{"compound": "V3SiC", "space_group": "Cmcm", "system": "N substituting for C, 1 in 6", "method": "HISS", "density of states within about 0.4 eV of the Fermi level [states/eV per atom]": 0.381}
{"compound": "ZrPd14Au", "space_group": "P4/mmm", "system": "neutral Pd vacancy (site 1 of 5), 32-atom cell", "method": "HISS", "density of states within about 0.4 eV of the Fermi level [states/eV per atom]": 0.697}